compound	system	theory	remark	result
amorphous SiO2 (4.1 OH/nm²)	etch step (*O)2SiF(OH) + HCl(g) → (*O)2SiClF + H2O(g) (HCl replacing OH), initial bond lengths at one Si site: Si–F 1.59 Å, Si–O 1.59, 1.61, 1.63 Å, cell area 1.45 nm²	rev-vdW-DF2//r2SCAN+rVV10	r2SCAN+rVV10 missed its lab check on barriers; one patch of a glass that a learned potential made; one site of one small amorphous model; the reference surface relaxed to a lower form; the surface is metastable, as it has a lower form	activation barrier relative to the adsorbed state 0.93 eV
bare Ge(111), with adatoms and rest atoms (2×2)	etch step CF3I(g) → CF3 (on 1 Ge) + I (on 1 Ge) (CF3I breaking its C-I bond), computational cell spanning 1.66 nm² in the surface plane	rev-vdW-DF2//r2SCAN+rVV10	not checked against measurements	activation barrier relative to the adsorbed reactants 0.51 eV; TS energy relative to isolated reactants 0.07 eV; Ea,rev 1.84 eV
Si(110):H (1 H per top Si)	etch step (*Si)(*SiH)2Si• + BCl3(g) → (*Si)(*SiH)2SiCl + BCl2(g) (the dangling bond taking Cl from BCl3), computational cell spanning 1.25 nm² in the surface plane	HSE06-D3(BJ)//r2SCAN+rVV10 with a ωB97M-V cluster correction	r2SCAN+rVV10 missed its lab check on barriers; semilocal DFT tends to lower or remove radicals' barriers	activation barrier relative to the adsorbed reactants 1.17 eV; TS energy relative to isolated reactants 0.83 eV; backward barrier from the surface-bound products 0.22 eV; overall activation energy (maximum energy rise from any state to any later state, desorption included) 1.23 eV
β-Si3N4(0001) with surface densities of 6.0 NH2/nm² and 6.0 NH/nm²	etch step (*N)2Si(OH)2 + H3PO4(g) → (*N)Si(OH)2(OPO(OH)2)···*NH (H3PO4 adding across the Si-N back bond; once the site has reacted with 1 H2O; the site also has a dative bond to *NH2), simulation cell with a 1.50 nm² cross-section parallel to the surface	RPBE//r2SCAN+rVV10	r2SCAN+rVV10 missed its lab check on barriers; a higher saddle may lie on the way	activation barrier relative to the adsorbed state 0.97 eV; transition state energy with respect to the separated reactants 0.33 eV; reverse activation barrier relative to an intermediate 0.40 eV; Ea,overall (largest rise from any state to a later one) 1.03 eV